DFT results

formula  case  method  remark  O 1s core-electron binding energy (CEBE) from the adsorbate-free substrate's vacuum level on a scale anchored to one measured line [eV]  binding energy offset of the oxygen 1s photoemission peak from the substrate's own peak [eV]  initial-state contribution to the O 1s core-level shift relative to the substrate peak [eV]  ΔBE_final(O 1s) vs. substrate peak [eV]
α-cristobalite SiO2(101) with 4.9 single silanols per nm²  surface O atom (bonded to H and Si, and to Hf of the adsorbate; level with the adsorbate-free surface's top heavy atom) beside the adsorbed product of the step O-Hf(C5H5)(NMe2)2* → O-Hf(C5H5)(NMeCH2)* + HNMe2 (earlier: HfCp(NMe2)3 binds at O-H and loses NMe2 as HNMe2), coverage 0.61 per nm²  r²SCAN ΔSCF on r²SCAN+rVV10 geometries  its lab check passed, but had no case like this; the product may have lower forms  539.44  1.47  1.40  0.07